According to r2SCAN+rVV10 on rev-vdW-DF2 geometries, an ordered monolayer of the thiol C6HF5S (R-SH → RS* + H*, R = pentafluorophenyl, H* on a surface anion) on bare GaN(10-10) (4.06 molecules per nm², 2 per cell) (remark: not checked against measurements) has a ΔE_rxn per molecule (vs uncoated surface + gas, negative if favourable) of -3.20 eV.

At the rev-vdW-DF2 level, an ordered monolayer of the thiol C6HF5S (R-SH → RS* + ½ H2, R = pentafluorophenyl) on bare Ir(111) (3.93 molecules per nm², 2 per cell) (remark: not checked against measurements; a thicker slab probably binds a little more strongly) shows a ΔE_rxn per molecule (vs uncoated surface + gas, negative if favourable) of -1.71 eV and a ΔE_rxn per unit area (vs uncoated surface + gas, negative if exothermic) of -6.7 eV/nm².

At the BEEF-vdW on rev-vdW-DF2 geometries level, an ordered monolayer of the sulfonic acid C8H18O3S (R-SO3H → RSO3* + H*, R = octyl, H* on a surface anion) on clean β-Ga2O3 (010) surface (4.37 molecules per nm², 3 per cell) (remark: not checked against measurements; the uncoated surface has a lower, rebuilt form) shows a ΔE_rxn per molecule (vs uncoated surface + gas, negative if favourable) of -2.74 eV.

According to BEEF-vdW on rev-vdW-DF2 geometries, an ordered monolayer of the phosphonic acid C12H27O3P (R-PO(OH)2 → RPO3H* + ½ H2, R = dodecyl) on (111) face of bare palladium (5.09 molecules per nm², 1 per cell) (remark: not checked against measurements; r2SCAN+rVV10's magnetism here may be an artefact) has a ΔE_rxn per molecule (vs uncoated surface + gas, negative if favourable) of -0.77 eV and a work function Φ of the uncoated substrate of 5.48 eV.

According to BEEF-vdW on rev-vdW-DF2 geometries, an ordered monolayer of the phosphonic acid C10H6F17O3P (R-PO(OH)2 → RPO3* + H2, R = 1H,1H,2H,2H-perfluorodecyl) on (111) face of bare rhodium (2.3 molecules per nm², 1 per cell) (remark: not checked against measurements) has a ΔE_rxn per molecule (vs uncoated surface + gas, negative if favourable) of -1.14 eV and a work function Φ of the uncoated substrate of 5.36 eV.

According to optB88-vdW on rev-vdW-DF2 geometries, an ordered monolayer of the sulfonic acid C6H6O3S (R-SO3H → RSO3* + H*, R = phenyl, H* on a surface anion) on pristine AlN(10-10) (3.24 molecules per nm², 1 per cell) (remark: not checked against measurements) has a ΔE_rxn per molecule (vs uncoated surface + gas, negative if favourable) of -5.42 eV.

According to BEEF-vdW on rev-vdW-DF2 geometries, an ordered monolayer of the amine C4H11N (R-NH2 → RNH2*, R = butyl) on clean β-Mo2N (001) surface (5.54 molecules per nm², 1 per cell) (remark: not checked against measurements; r2SCAN+rVV10's magnetism here may be an artefact; the uncoated surface has a lower, rebuilt form) has a ΔE_rxn per molecule (vs uncoated surface + gas, negative if favourable) of -0.88 eV.

At the r2SCAN+rVV10 on rev-vdW-DF2 geometries level, an ordered monolayer of the phosphonic acid C2H7O3P (R-PO(OH)2 → RPO3H* + ½ H2, R = ethyl) on (111) face of bare aluminum (4.15 molecules per nm², 2 per cell) (remark: not checked against measurements; a thicker slab binds a little more weakly) shows a ΔE_rxn per molecule (vs uncoated surface + gas, negative if favourable) of -2.63 eV.

According to rev-vdW-DF2, an ordered monolayer of the phosphonic acid C12H27O3P (R-PO(OH)2 → RPO3H* + ½ H2, R = dodecyl) on bare Nb(110) (5.21 molecules per nm², 2 per cell) (remark: not checked against measurements) has a ΔE_rxn per molecule (vs uncoated surface + gas, negative if favourable) of -3.94 eV, a ΔE_rxn per unit area (vs uncoated surface + gas, negative if exothermic) of -20.5 eV/nm² and a work function Φ of the uncoated substrate of 4.68 eV.

According to rev-vdW-DF2, an ordered monolayer of the thiol C6HF5S (R-SH → RS* + ½ H2, R = pentafluorophenyl) on (111) face of bare silver (3.47 molecules per nm², 2 per cell) (remark: not checked against measurements; without the metal adatoms that real thiolates bind) has a ΔE_rxn per molecule (vs uncoated surface + gas, negative if favourable) of -1.01 eV and a ΔE_rxn per unit area (vs uncoated surface + gas, negative if exothermic) of -3.5 eV/nm².

According to BEEF-vdW on rev-vdW-DF2 geometries, an ordered monolayer of the phosphonic acid C11H26NO3P (R-PO(OH)2 → RPO3H* + H*, R = 11-aminoundecyl, H* on a surface anion) on bare monoclinic WO3(001) (3.69 molecules per nm², 2 per cell) (remark: not checked against measurements; protons moved, so the layer isn't quite the equation's product) has a ΔE_rxn per molecule (vs uncoated surface + gas, negative if favourable) of -2.04 eV.

At the rev-vdW-DF2 level, an ordered monolayer of the thiol C11H24S (R-SH → RS* + ½ H2, R = undecyl) on (110) face of bare tantalum (3.72 molecules per nm², 2 per cell) (remark: not checked against measurements) shows a ΔE_rxn per molecule (vs uncoated surface + gas, negative if favourable) of -3.65 eV, a ΔE_rxn per unit area (vs uncoated surface + gas, negative if exothermic) of -13.6 eV/nm² and a work function Φ of the uncoated substrate of 5.06 eV.

At the rev-vdW-DF2 level, an ordered monolayer of the alkyne C8H6 (R-C≡CH → RCC* + ½ H2, R = phenyl) on (111) face of bare nickel (4.81 molecules per nm², 2 per cell) (remark: not checked against measurements) shows a ΔE_rxn per molecule (vs uncoated surface + gas, negative if favourable) of -2.14 eV, a ΔE_rxn per unit area (vs uncoated surface + gas, negative if exothermic) of -10.3 eV/nm² and a work function Φ of the uncoated substrate of 5.37 eV.

At the BEEF-vdW on rev-vdW-DF2 geometries level, an ordered monolayer of the silanetriol C18H40O3Si (O-H* + R-Si(OH)3 → O-Si(OH)2R* + H2O, R = octadecyl) on hydroxylated monoclinic HfO2(-111) with 2.3 terminal and 2.3 bridging OH per nm² (2.29 molecules per nm², 1 per cell) (remark: not checked against measurements; the silanes aren't cross-linked; protons moved, so the layer isn't quite the equation's product; includes a rearrangement of the surface) shows a ΔE_rxn per molecule (vs uncoated surface + gas, negative if favourable) of -2.39 eV.

According to optB88-vdW on rev-vdW-DF2 geometries, an ordered monolayer of the sulfonic acid C10H5F17O3S (R-SO3H → RSO3* + ½ H2, R = 1H,1H,2H,2H-perfluorodecyl) on bare TiN(100) (2.8 molecules per nm², 1 per cell) (remark: not checked against measurements) has a ΔE_rxn per molecule (vs uncoated surface + gas, negative if favourable) of -4.04 eV.

According to BEEF-vdW on rev-vdW-DF2 geometries, an ordered monolayer of the alcohol C8H18O (R-OH → RO* + H*, R = octyl, H* on a surface anion) on clean wz-ZnO(10-10) surface (3.98 molecules per nm², 2 per cell) (remark: not checked against measurements; protons moved, so the layer isn't quite the equation's product) has a ΔE_rxn per molecule (vs uncoated surface + gas, negative if favourable) of -1.59 eV.

At the r2SCAN+rVV10 on rev-vdW-DF2 geometries level, an ordered monolayer of the thiol C10H5F17S (R-SH → RS* + ½ H2, R = 1H,1H,2H,2H-perfluorodecyl) on bare tetragonal W2N(001), of the β-Mo2N type (2.73 molecules per nm², 1 per cell) (remark: not checked against measurements; the uncoated surface has a lower, rebuilt form) shows a ΔE_rxn per molecule (vs uncoated surface + gas, negative if favourable) of -3.21 eV.

At the optB88-vdW on rev-vdW-DF2 geometries level, an ordered monolayer of the carboxylic acid C12H25NO2 (R-COOH → RCOO* + ½ H2, R = 11-aminoundecyl) on (0001) face of bare cobalt (4.76 molecules per nm², 1 per cell) (remark: not checked against measurements) shows a ΔE_rxn per molecule (vs uncoated surface + gas, negative if favourable) of -2.53 eV.

According to BEEF-vdW on rev-vdW-DF2 geometries, an ordered monolayer of the alkyne C8H6 (R-C≡CH → RCC* + ½ H2, R = phenyl) on (100) face of bare copper (5.26 molecules per nm², 2 per cell) (remark: not checked against measurements) has a ΔE_rxn per molecule (vs uncoated surface + gas, negative if favourable) of -0.56 eV and a work function Φ of the uncoated substrate of 4.74 eV.

At the r2SCAN+rVV10 on rev-vdW-DF2 geometries level, an ordered monolayer of the phosphonic acid C18H39O3P (R-PO(OH)2 → RPO3H* + ½ H2, R = octadecyl) on bare Ru(0001) (3.97 molecules per nm², 1 per cell) (remark: not checked against measurements) shows a ΔE_rxn per molecule (vs uncoated surface + gas, negative if favourable) of -3.83 eV and a work function Φ of the uncoated substrate of 5.17 eV.

At the rev-vdW-DF2 level, an ordered monolayer of the silanetriol C6H3F5O3Si (O-H* + R-Si(OH)3 → O-Si(OH)2R* + H2O, R = pentafluorophenyl) on α-quartz SiO2(0001) surface with a geminal silanol density of 9.7 nm⁻² (3.25 molecules per nm², 2 per cell) (remark: not checked against measurements; the silanes aren't cross-linked; includes a rearrangement of the surface) shows a ΔE_rxn per molecule (vs uncoated surface + gas, negative if favourable) of -0.57 eV and a ΔE_rxn per unit area (vs uncoated surface + gas, negative if exothermic) of -1.8 eV/nm².

At the r2SCAN+rVV10 on rev-vdW-DF2 geometries level, an ordered monolayer of the carboxylic acid C19H38O2 (R-COOH → RCOO* + H*, R = octadecyl, H* on a surface anion) on bare α-Al2O3(1-102) (2.74 molecules per nm², 2 per cell) (remark: not checked against measurements) shows a ΔE_rxn per molecule (vs uncoated surface + gas, negative if favourable) of -4.50 eV.

At the optB88-vdW on rev-vdW-DF2 geometries level, an ordered monolayer of the alcohol C18H38O (R-OH → RO* + H*, R = octadecyl, H* on a surface anion) on pristine MgO(100) (3.25 molecules per nm², 2 per cell) (remark: not checked against measurements; protons moved, so the layer isn't quite the equation's product) shows a ΔE_rxn per molecule (vs uncoated surface + gas, negative if favourable) of -2.83 eV.

According to BEEF-vdW on rev-vdW-DF2 geometries, an ordered monolayer of the amine C10H6F17N (R-NH2 → RNH2*, R = 1H,1H,2H,2H-perfluorodecyl) on bare θ-TaN(0001), ending in Ta (2.69 molecules per nm², 1 per cell) (remark: not checked against measurements; the uncoated surface has a lower, rebuilt form) has a ΔE_rxn per molecule (vs uncoated surface + gas, negative if favourable) of -1.66 eV.

At the r2SCAN+rVV10 on rev-vdW-DF2 geometries level, an ordered monolayer of the alkyne C12H5F17 (Ge-H* + R-C≡CH → Ge-CH=CHR*, R = 1H,1H,2H,2H-perfluorodecyl) on H/Ge(111) (1 ML, on-top sites) (2.41 molecules per nm², 1 per cell) (remark: not checked against measurements) shows a ΔE_rxn per molecule (vs uncoated surface + gas, negative if favourable) of -2.65 eV.

According to BEEF-vdW on rev-vdW-DF2 geometries, an ordered monolayer of the phosphonic acid C6H2F5O3P (R-PO(OH)2 → RPO3H* + H*, R = pentafluorophenyl, H* on a surface anion) on bare SnO2(110) in the rutile structure (3.11 molecules per nm², 2 per cell) (remark: not checked against measurements; sensitive to the slab's thickness; protons moved, so the layer isn't quite the equation's product) has a ΔE_rxn per molecule (vs uncoated surface + gas, negative if favourable) of -2.98 eV.

At the optB88-vdW on rev-vdW-DF2 geometries level, an ordered monolayer of the phosphonic acid C11H23O3P (R-PO(OH)2 → RPO3H* + ½ H2, R = undec-10-enyl) on (111) face of bare gold (4.58 molecules per nm², 1 per cell) (remark: not checked against measurements; without the herringbone reconstruction) shows a ΔE_rxn per molecule (vs uncoated surface + gas, negative if favourable) of -1.74 eV.

At the rev-vdW-DF2 level, an ordered monolayer of the phosphonic acid C12H27O3P (R-PO(OH)2 → RPO3H* + H*, R = dodecyl, H* on a surface anion) on bare rutile GeO2(110) (3.74 molecules per nm², 2 per cell) (remark: not checked against measurements; sensitive to the slab's thickness) shows a ΔE_rxn per molecule (vs uncoated surface + gas, negative if favourable) of -3.48 eV and a ΔE_rxn per unit area (vs uncoated surface + gas, negative if exothermic) of -13.0 eV/nm².

According to r2SCAN+rVV10 on rev-vdW-DF2 geometries, an ordered monolayer of the thiol C7H8S (R-SH → RS* + H*, R = benzyl, H* on a surface anion) on bare monoclinic ZrO2(-111) (2.25 molecules per nm², 1 per cell) (remark: not checked against measurements) has a ΔE_rxn per molecule (vs uncoated surface + gas, negative if favourable) of -2.14 eV.

At the optB88-vdW on rev-vdW-DF2 geometries level, an ordered monolayer of C6H6O (R-OH → RO* + ½ H2, R = phenyl) on pristine NiAl(110) (4.33 molecules per nm², 2 per cell) (remark: not checked against measurements) shows a ΔE_rxn per molecule (vs uncoated surface + gas, negative if favourable) of -1.41 eV.

At the rev-vdW-DF2 level, an ordered monolayer of the carboxylic acid C12H25NO2 (R-COOH → RCOO* + H*, R = 11-aminoundecyl, H* on a surface anion) on pristine Cu2O(111) (4.84 molecules per nm², 3 per cell) (remark: not checked against measurements; a non-stoichiometric surface may be more stable; not every molecule is bonded to the surface; protons moved, so the layer isn't quite the equation's product; includes a rearrangement of the surface) shows a ΔE_rxn per molecule (vs uncoated surface + gas, negative if favourable) of -2.23 eV and a ΔE_rxn per unit area (vs uncoated surface + gas, negative if exothermic) of -10.8 eV/nm².

At the r2SCAN+rVV10 on rev-vdW-DF2 geometries level, an ordered monolayer of the thiol C18H38S (R-SH → RS* + H*, R = octadecyl, H* on a surface anion) on pristine RuO2(110) (5.1 molecules per nm², 2 per cell) (remark: not checked against measurements; r2SCAN+rVV10's magnetism here may be an artefact; without spin, though the layer may be magnetic) shows a ΔE_rxn per molecule (vs uncoated surface + gas, negative if favourable) of -3.34 eV.